Computed values

When the (100) surface of Er3InS6 [Pnnm] is calculated with DFT (r2SCAN), the γ$_{surf}$ is 0.48 J/m^2.